Computed values

Task: estimate the r2SCAN result for K3Eu(BO3)2 [Pnnm].
Answer: electron band mass 9.00 m₀

Q: What does r2SCAN give for NbFe2Ir [P4/mmm]?
A: The intraband plasma frequency is 5.33 eV, the square root of the mean-square Fermi velocity is 4.82 ×10⁵ m/s, the bulk resistivity × electron mean free path is 8.93 ×10⁻¹⁶ Ω m², the minimum unscreened plasma frequency is 5.28 eV, the ω_p,max is 5.43 eV and the ρλ along the most favorable axis is 8.34 ×10⁻¹⁶ Ω m².